r2SCAN meta-GGA gives ordered Mg$_{0.5}$Hg$_{0.25}$Zn$_{0.25}$Te$_{0.25}$Se$_{0.75}$ (space group Pmm2) a formation enthalpy of -0.91 eV atom⁻¹.